Calculations on Na4NiSb2O8 (P2_1/c, no. 14) with r2SCAN+U yield an incompressibility of 31 GPa.
Calculations on Au3InBi2 (Cmcm, no. 63) with r2SCAN+rVV10 yield an incompressibility of 89 GPa.
Calculations on Ba5Bi2O2 (P4/mmm, no. 123) with r2SCAN+rVV10 yield an incompressibility of 40 GPa.
Calculations on Li2Sn2Se3 (C2/m) with r2SCAN+rVV10 yield an incompressibility of 26 GPa.
When GaSb (F-43m) is measured, the bulk modulus is 56.43 GPa. With DFT-r2SCAN, we obtain for cubic GaSb an incompressibility of 53 GPa.
With r2SCAN+rVV10, we obtain for Sc2GeTe4 (C2/m) an incompressibility of 40 GPa.
With r2SCAN+U, we obtain for Ca3Mo2O7 (Cc) an incompressibility of 155 GPa.
With DFT-r2SCAN, we obtain for Gd3In5O12 (Ia-3d, no. 230) an incompressibility of 141 GPa.